Simulation summary

| formula | symmetry | system | theory | V/N [Å³ per atom] |
|---|---|---|---|---|
| ordered NaPt2Se0.5S2.5 | No. 8 | - | HSE06 | 21 |
| AgIn2F7 | No. 166 | -0.75% uniaxial strain along [0001] | r2SCAN | 13 |